Calculated properties

| Crystal | System | Functional | Remark | Ground-state QTAIM charge of Ir [e] | Final-state Bader charge of Ir, including the core-hole charge [e] |
|---|---|---|---|---|---|
| O-covered Ir(111) (0.25 ML, fcc sites, 2×2) | surface Ir atom (bonded to 9 Ir, and to F of the adsorbate; 1.2 Å below the adsorbate-free surface's top heavy atom; one of 2 alike) beside reacted F2 (split into 2 × F (on Ir)), coverage 0.98 per nm² | r2SCAN on r2SCAN+rVV10 geometries | other products may be lower | 0.32 | 0.13 |